## perovskite YTiO$_3$
r2SCAN+U results
shear modulus: 76 GPa
Young's modulus: 202 GPa

## Na$_5$In$_2$Ga$_3$O$_{10}$ [I$\bar{4}$]
r2SCAN+rVV10 results
shear modulus: 22 GPa
Young's modulus: 59 GPa

## Ac$_2$TeSe [P4/mmm]
r2SCAN+rVV10 results
shear modulus: 35 GPa
Young's modulus: 87 GPa

## TlLuO2 [R-3m]
r2SCAN results
shear modulus: 44 GPa
Young's modulus: 116 GPa

## AuSn$_2$Se$_4$ [R$\bar{3}$m]
r2SCAN+rVV10 results
shear modulus: 22 GPa
Young's modulus: 56 GPa

## Y2SiO5 [P21/c]
r2SCAN results
shear modulus: 63 GPa
Young's modulus: 166 GPa
expt.: Y2SiO5 (X2, C2/c): shear modulus 47 GPa (ceramic); Y2SiO5 (phase not stated): Young's modulus 123 GPa

## Bi$_4$Sb$_3$Te [Pm]
r2SCAN+rVV10 results
shear modulus: 15 GPa
Young's modulus: 39 GPa

## Ac$_4$Ga$_2$AsN$_5$ [C2/c]
r2SCAN+rVV10 results
shear modulus: 39 GPa
Young's modulus: 104 GPa